The (010) surface of ZrMnGe [Pnma] (7.4 Å film) was studied in SCAN+rVV10, where its DOS near E<sub>F</sub> (about ±0.2 eV) equals 0.703 states/eV per atom, its spin polarization around the Fermi energy equals -7.26 % and its maximum atom-resolved spin moment equals 3.765 μ_B.

Within PBEsol, the (100) surface of Sc3SnO [P4/mbm] (6.2 Å film) (remark: doubtful: this method may have relaxed the cell to another structure than the given one) is found to have a DOS near E<sub>F</sub> (about ±0.2 eV) of 1.325 states/eV per atom.

the Pd<sub>10</sub>Mn(001) surface [C2/m] (d<sub>slab</sub> = 11.8 Å) was studied in PBEsol, where its DOS near E<sub>F</sub> (about ±0.2 eV) equals 1.696 states/eV per atom, its spin polarization around the Fermi energy equals 8.60 % and its maximum atom-resolved spin moment equals 3.810 μ_B.

the Zr<sub>2</sub>ScP(010) surface [Cmcm] (d<sub>slab</sub> = 10.4 Å) was studied in HSE06, where its DOS near E<sub>F</sub> (about ±0.2 eV) equals 0.739 states/eV per atom.

Within HSE12s, the Zn<sub>4</sub>Cu<sub>2</sub>Y<sub>3</sub>(001) surface [C2/m] (d<sub>slab</sub> = 22.7 Å) is found to have a DOS near E<sub>F</sub> (about ±0.2 eV) of 0.679 states/eV per atom.

Within HISS, GaZnFe<sub>4</sub> [C2/m] is found to have a DOS near E<sub>F</sub> (about ±0.2 eV) of 0.237 states/eV per atom, a spin polarization around the Fermi energy of -7.01 % and a maximum atom-resolved spin moment of 2.929 μ_B.

Within HSE06, the Zn<sub>2</sub>AgAu<sub>2</sub>Sr(10-10) surface [P-3m1] (d<sub>slab</sub> = 3.9 Å) (remark: doubtful) is found to have a DOS near E<sub>F</sub> (about ±0.2 eV) of 0.219 states/eV per atom.

Within HSE06, a (001) film of Fe3Co4 (about 10 Å thick ({100} on the underlying cubic axes), with Mn for the outermost Co) is found to have a DOS near E<sub>F</sub> (about ±0.2 eV) of 0.234 states/eV per atom, a spin polarization around the Fermi energy of -5.23 % and a maximum atom-resolved spin moment of 4.012 μ_B.

Within HISS, the Ba<sub>3</sub>Ge<sub>4</sub>(010) surface [Immm] (d<sub>slab</sub> = 10.0 Å) is found to have a DOS near E<sub>F</sub> (about ±0.2 eV) of 0.351 states/eV per atom.

The (10-11) surface of Pt3Zn2 [R-3m] (7.3 Å film) was studied in BEEF-vdW, where its DOS near E<sub>F</sub> (about ±0.2 eV) equals 0.572 states/eV per atom.

Within r2SCAN+SOC, the GaPt<sub>2</sub>YGe(100) surface [P4/nmm] (d<sub>slab</sub> = 6.2 Å) is found to have a DOS near E<sub>F</sub> (about ±0.2 eV) of 0.539 states/eV per atom.

Within r2SCAN, the FeSc<sub>2</sub>C<sub>2</sub>(001) surface [C2/m] (d<sub>slab</sub> = 10.8 Å) is found to have a DOS near E<sub>F</sub> (about ±0.2 eV) of 0.475 states/eV per atom, a spin polarization around the Fermi energy of 1.72 % and a maximum atom-resolved spin moment of 1.699 μ_B.